DFT results

Within harmonic transition-state theory on RPBE//rev-vdW-DF2, the reaction CoCl2* → CoCl* + Cl* on Al/Co-terminated CoAl(110) precovered with 14.3 Al per nm² (0.91 nm² cell) is found to have a log10 of the probability of reaction per surface impingement from the gas at 300 °C of 0.0.
Within HSE06, a Li dopant on a Zn site next to a N dopant on an O site in IGZO (space group P2/m) (cation-ordered structure, O site coordinated by 2 Ga + 2 Zn, average distance 2.03 Å, total magnetic moment 0 μB for q = 0 and 1 μB for q = -1, metastable configuration for q = 0) (remark: one charge is never the lowest (negative U); a lower electronic state was found) is found to have a (0/−) defect level above the top of the valence band of 0.27 eV and a (0/−) defect level below the bottom of the conduction band of 2.75 eV.
Within optB86b-vdW, a 5-layer stack of MoS2 in AbA BcB AbA CaC AcA stacking (sites lettered from the bottom, anions in capitals) (remark: not checked against measurements; this method probably binds layers somewhat too strongly) is found to have a per-interface interlayer cohesive energy of 25.26 meV/Å².
A Si atom (in ClH2Si; bonded to 2 H and Cl, and to O of the surface) of reacted SiH2Cl2 (split into ClH2Si (on O) and Cl (on Al)) on bare a-Al₂O₃ (at a coverage of 0.90/nm²) was studied in HSE06 ΔSCF on r2SCAN+rVV10 geometries (remark: its lab check passed, but had no case like this; one small patch, and a learned potential made the glass; other products may be lower), where its Si 2p3/2 BE (vs. E_vac of the adsorbate-free surface, one-point calibration to experiment) equals 108.20 eV.